Computed values

FeCo (space group R3̄m, No. 166) by DFT (PBEsol) => density ρ 8.875 g/cm³, ⟨d_NN⟩ 2.473 Å, lattice parameter a 2.480 Å, lattice parameter c 12.10 Å, avg. NN distance at the Co site (12 neighbors) 2.476 Å [measured: FeCo (phase not stated): density 8031 kg/m³]
Ni3AuSn2 (space group P63/mmc) by r2SCAN meta-GGA => density ρ 10.24 g/cm³, ⟨d_NN⟩ 2.582 Å, lattice parameter a 5.101 Å, lattice parameter c 8.789 Å
YGe₂ (space group Cmcm, No. 63) by r2SCAN meta-GGA => density ρ 6.044 g/cm³, ⟨d_NN⟩ 2.746 Å, lattice parameter a 3.988 Å, cell length b 16.64 Å, lattice parameter c 3.879 Å, average Ge-site bond length (first coordination sphere) 2.851 Å
CuAgAl₂Te₄ (space group P1, No. 1) by r2SCAN meta-GGA => density ρ 5.236 g/cm³, ⟨d_NN⟩ 2.592 Å, lattice parameter a 7.530 Å, cell length b 7.537 Å, lattice parameter c 8.726 Å